Computed values

- B2NSb (space group I-42d): DSH computed band gap E_g 1.85 eV
- Cu2Ga2STe3 (space group C2), +1% biaxial strain in the (001) plane: r2SCAN+SOC strain energy 1.521 meV/atom, avg. in-plane stress (+ = tension) 0.967 GPa
- BaIrNiCu (space group R3m): HSE12+SOC computed band gap E_g 0.00 eV
- GeAs2Te4 (space group R-3m), -1.2% equibiaxial strain in (0001): DFT (LDA) V/N 26.4 Å³/atom